With DFT (r2SCAN), we obtain for silver iridium oxide (AgIrO4) in P-1 a states at the Fermi level of 0.28 per eV per atom.
Calculations on AlGa2CuIr2Zr3 in Amm2 with DFT (r2SCAN) yield a states at the Fermi level of 0.21 per eV per atom.
Calculations on magnesium iridium germanide (Mg2Ir2Ge) in Immm with DFT (r2SCAN) yield a states at the Fermi level of 0.38 per eV per atom.
With DFT (r2SCAN), we obtain for intermetallic Sr2AlSn2 in Ibam a states at the Fermi level of 0.61 per eV per atom.